Simulation summary

Q: What does HSE06 with spin-orbit coupling give for the lead lanthanum oxide Pb2La2O7 (Fd-3m, cubic)?
A: The computed band-gap energy is 2.1 eV.

Q: What does HSE06 give for the sodium cadmium selenide Na2CdSe2 (Cc, monoclinic)?
A: The net spin moment is 0.0 μB/atom.

Task: estimate the r²SCAN result for Sr2Cr3CoAs4 (C2/m).
Answer: volume per atom 22 Å^3/atom

Q: What does r²SCAN give for LiScF4 (P2/c)?
A: The net spin moment is 0.0 μB/atom.

Task: estimate the PBE result for SiO2 (silicon(IV) oxide) (I4132, cubic).
Answer: ΔHf -2.6 eV/atom
Experimentally, SiO2 (α) has a formation enthalpy of -910.86 kJ/mol (298 K).

Q: What does a learned potential, harmonic, on a structure that the potential relaxed and DFT didn't give for RbAgSe (P63/mmc) (element: Rb)?
A: The lowest Γ-point optical phonon frequency from a machine-learned potential (negative if imaginary) is 48 1/cm, the ML-potential frequency of the top Gamma-point phonon excluding the LO shift is 159 1/cm, the lowest phonon frequency at cell-doubling wavevectors from a machine-learning potential (negative if imaginary) is 30 1/cm, the most negative phonon frequency (MLIP, 0 if no imaginary modes) is 0 1/cm, the maximum phonon frequency (machine-learning potential) is 197 1/cm and the average phonon frequency from a machine-learning interatomic potential is 98 1/cm.

Task: estimate the r2SCAN+U with independent particles and HSE06's gap, at 589 nm result for LiCoFeO3 (C2/m) (gap: HSE06, wavelength: 589, thickness: 500).
Answer: refractive index at 589 nm (for photon energies below the direct gap) 2.31 and birefringence at 589 nm (if below the direct band gap) 0.104

Task: estimate the r2SCAN+U result for the zinc manganese oxide ZnMnO2 (Pna21, orthorhombic).
Answer: net spin moment 0.0 μB/atom

Task: estimate the r²SCAN result for the potassium strontium osmium oxide KSrOsO4 (P4/nmm, tetragonal).
Answer: ΔHf -2.0 eV/atom

Task: estimate the PBE result for DyBr3 (dysprosium tribromide) (R-3, rhombohedral).
Answer: ΔHf -1.9 eV/atom
As measured, it has a formation enthalpy of -209 kcal/mol, or -2.27 eV/atom (298 K).

Task: estimate the r2SCAN+U+rVV10 result for Cr3(PO4)2 (chromium(II) orthophosphate) (C2, monoclinic).
Answer: net spin moment 0.3 μB/atom

Task: estimate the r2SCAN+rVV10 result for As1 Cs2 Cu1 Se4 (Fddd, orthorhombic).
Answer: volume per atom 32 Å^3/atom

Task: estimate the r2SCAN+U result for the sodium manganese oxide NaMn2O4 (C2/m, monoclinic).
Answer: crystallographic density Dx 4.63 g/cm3

Q: What does r2SCAN+rVV10 give for Ba1 F5 I1 Sn2 (Pmma, orthorhombic)?
A: The crystallographic density Dx is 5.53 g/cm3, the formation energy ΔEcp relative to the most competing phases is -20 meV atom⁻¹ and the energy of cohesion is 4.45 eV/atom.

Q: What does r²SCAN give for FeTeSe (Pmn21)?
A: The crystallographic density Dx is 7.72 g/cm3, the formation energy ΔEcp relative to the most competing phases is 116 meV atom⁻¹ and the energy of cohesion is 3.31 eV/atom.

Q: What does r²SCAN give for CaCoO3 (Pnma)?
A: The net spin moment is 0.2 μB/atom.